Fe-langasite Sr3Fe3Si2NbO14 (parallel spins) was studied in DFT (LDA) (remark: doubtful: the cell isn't fully relaxed), where its net magnetic moment μ equals 0.65 μB per atom.
Within hybrid DFT (HSE06), In3Al2N2P3 [R3m] (-3% biaxial strain in the (0001) plane, other dimensions held) is found to have a calculated electronic band gap of 0.00 eV.
Within hybrid DFT (HSE06), Pt4Cu3Al [I4/mmm] (remark: doubtful: it includes the strain energy of another functional's geometry) is found to have an E_form of -0.55 eV atom⁻¹.
Ca3Al2P4 [C2/c] was studied in AM05 (remark: doubtful: it includes the strain energy of another functional's geometry), where its E_form equals -1.00 eV atom⁻¹.